Simulation summary

[G0W0@ωB97X-D3(BJ)//ωB97X-D3(BJ)] gaseous VO(OH)2, name: dihydroxooxovanadium (remark: not checked against measurements): binding energy of occupied level 1 (counted from the highest, with levels of like energy grouped) = 9.4 eV, binding energy of occupied level 2 (counted from the highest, with levels of like energy grouped) = 12.3 eV, binding energy of occupied level 3 (counted from the highest, with levels of like energy grouped) = 12.3 eV, binding energy of occupied level 4 (counted from the highest, with levels of like energy grouped) = 12.6 eV, binding energy of occupied level 5 (counted from the highest, with levels of like energy grouped) = 12.7 eV, binding energy of occupied level 6 (counted from the highest, with levels of like energy grouped) = 12.8 eV
[r²SCAN+rVV10//rev-vdW-DF2] cleavage of C2H2* to 2 CH* on Al/Co-terminated CoAl(110) at 4.4 CO nm⁻² precoverage, surface cell area 0.91 nm² (remark: the same calculation in rev-vdW-DF2 missed its lab check on clean surfaces' barriers; the slab's lower magnetic state isn't used): reverse activation barrier from the separately adsorbed products = 1.17 eV, energy of the transition state less that on the clean surface, both relative to the gas = 0.18 eV
[LAK ΔSCF on r²SCAN geometries] amorphous SiO2 between W(110) electrodes with 1.8 more O per nm², O atom (bonded to 2 Si at 1.61 to 1.67 Å with an angle of 126°; 2.4 Å from the defect's centre; 3.4 Å into the amorphous SiO2 from the electrode's outer plane) at an O vacancy (1.7 Å into the amorphous SiO2 from the electrode's outer plane) in a stack (remark: atoms' shifts narrowly missed their lab check; one small model of the interface; the stack has a lower, rebuilt form): core-level O 1s binding-energy shift (relative to the same atom without the defect) = -0.82 eV
[LAK on r²SCAN geometries] amorphous In-Ga-Zn-O (In:Ga:Zn = 1:1:2), Ga atom (bonded to 4 O; 3.46 Å from the defect) at an O vacancy holding one H (charge -1; as H on metal; the missing O was bonded to 2 Ga and 1 Zn; nearest metals Ga at 1.5 Å, Ga at 1.7 Å, Zn at 2.1 Å, Zn at 3.2 Å and Zn at 3.4 Å) (remark: such values missed their lab check; a learned potential made the glass; metals trap two of the electrons, and in HSE06 such forms are almost never as stable as charge +1): quadrupole coupling C_Q of ⁷¹Ga = 11.2 MHz
[r²SCAN+rVV10 on rev-vdW-DF2 geometries] pristine (111) facet of Al, ordered monolayer of the carboxylic acid C8H8O2 (R-COOH → RCOO* + ½ H2, R = benzyl), surface density 3.63 molecules per nm², 1 in each cell (remark: not checked against measurements; a thicker slab binds a little more weakly): reaction energy per molecule (from the uncoated surface and the gas, negative if favourable) = -2.33 eV
[RPBE//rev-vdW-DF2] reaction N2H4* → 2 NH2* on Ru(0001) precovered with 1.3 cod per nm², 1.59 nm² cell, cod: 1,5-cyclooctadiene (remark: the clean surface's cell may differ in width): energy of the transition state less that on the clean surface, both relative to the gas = 0.35 eV
[HSE06 on r²SCAN geometries] InGaZnO4 (amorphous, low density, 5.24 g/cm³), Zn atom (neighbours O at 1.86 and 2.00 Å; H at 1.64 Å; nearest metal Ga at 2.74 Å; 1.59 Å from the defect) at an O vacancy holding one H (charge 0; as H on metal; the missing O was bonded to 2 Ga and 1 Zn; nearest metals Zn at 1.6 Å, Ga at 1.9 Å, Ga at 2.7 Å, Zn at 2.8 Å and Zn at 3.6 Å) (remark: not checked against measurements; a learned potential made the glass; the isotropic part lacks core polarization; this form is never the stable one in HSE06): isotropic ⁶⁷Zn hyperfine coupling = 10.5 MHz, principal ⁶⁷Zn hyperfine value (smallest in size) = 0.2 MHz, principal ⁶⁷Zn hyperfine value (middle in size) = 2.8 MHz, principal ⁶⁷Zn hyperfine value (largest in size) = 28.6 MHz
[HSE06 at r²SCAN's lattice] A-lanthanum oxide, Hf atom occupying a La lattice site complexed with interstitial O, q = +1, 6-coordinate O site, point group C1: bond length O-O (at the defect) = 1.435 Å
[RPBE] molybdenum phosphide in P-6m2, #187, WC-type, uniaxial tension along [0001], other stress components relaxed (remark: the same calculation in r2SCAN missed its lab check; in r2SCAN an instability sets in before the peak): ideal tensile strength (first peak of the true stress) = 46.9 GPa
[optB88-vdW//rev-vdW-DF2] dissociation of adsorbed CH3CHCH into adsorbed CH3CCH and H on Ni/Si-terminated NiSi(010) (b < a < c setting) (remark: not checked against measurements): reaction energy (each species adsorbed separately) = -0.16 eV
[PBEsol on HSE06 geometries] rutile GeO2 in P42/mnm, vanadium (V, which isn't a vacancy) on Ge's site, charge 0, spin 1/2, about D2h symmetry, nucleus: Ge with 6 O at 1.88 to 1.91 Å, 3.43 Å from the atom with the most spin, mean of 4 alike: quadrupole coupling eQVzz/h of ⁷³Ge = 14.8 MHz, net spin on the atom (in its Voronoi cell) = 0.004 electrons
[PBEsol ΔSCF on r²SCAN+rVV10 geometries] pristine cobalt (0001) substrate, C atom (bonded to H and 2 C, and to Co of the surface; one of 3 alike) of intact adsorbed benzotriazole, surface coverage 1.19 nm⁻² (remark: its lab check passed, but had no case like this): core-level C 1s binding energy (from the Fermi level, calibrated to one measured line) = 284.73 eV